According to transition-state theory on rev-vdW-DF2//r²SCAN+rVV10, the reaction MoO2Br2 → MoO2Br* + Br* on a-HfO2 with a surface OH coverage of 6.7 per nm² (1.19 nm² surface unit cell, gas-phase pressure of 10 Pa) (remark: this method missed its lab check on sticking probabilities; a lower path may exist; one patch of a glass that a learned potential made; other bonds change too; the saddle may be that of another motion; with estimated vibrations) has a log10 of the rate constant of the reaction from the adsorbed state in s⁻¹ (250 °C) of 7.9.
At the r²SCAN level, N on O's site in amorphous In-Ga-Zn oxide (In:Ga:Zn = 1:1:2) (at an O site originally bonded to Ga at 1.83 Å, Zn at 1.95 Å, Zn at 1.97 Å, Zn at 2.05 Å) (remark: a learned potential made the glass; not checked against measurements, and a related check on crystals missed; one site in one model) shows a transition level above valence band (+1/-1) of 0.22 eV.
At the ωB97M-V/SMD//B3LYP-D4 level, OH⁻-induced splitting of WO2(OH)-OWO2OH (WO3 model cluster) at its W–O bond under aqueous conditions (microsolvated by 2 additional H2O, c(etchant) = 1 mol/L, bond hydrolysis) (remark: this method missed its lab check; the metal has fewer neighbors than in many solids, so may react far more easily than its film; the metal may hold too few waters; ωB97M-V's barriers on metals are below measured ones; forms with a further bridge, which can be much lower, were left out) shows a Gibbs energy barrier at 25 °C (largest rise from the reactants or any minimum reached first) of 12.6 kJ/mol and a log10 of the Eyring rate per bond in s⁻¹ (25 °C, 1 mol/L of etchant) of 10.6.
At the RPBE//rev-vdW-DF2 level, the reaction AlHI* → AlH* + I* on Al-terminated Al3Ta(110) shows an activation barrier from the adsorbed reactant of 0.49 eV.